{"formula": "clean Rh(111)", "case": "surface Rh atom (bonded to 9 Rh, and to Cl and Mo of the adsorbate; 0.1 Å above the adsorbate-free surface's top heavy atom; one of 2 alike) beside the adsorbed product of the step MoOCl4 → MoOCl3* + Cl*, at a coverage of 1.01/nm²", "xc": "r2SCAN ΔSCF on r2SCAN+rVV10 geometries", "remark": "its lab check passed, but had no case like this; the product may have lower forms", "Rh 3d5/2 binding energy (referenced to the Fermi level, calibrated to one measured line) [eV]": 306.92, "XPS chemical shift of Rh 3d5/2 from the substrate component [eV]": -0.30, "Rh 3d5/2 CLS in the initial-state approximation, relative to the substrate peak [eV]": -0.38, "ΔBE_final(Rh 3d5/2) vs. substrate peak [eV]": 0.08}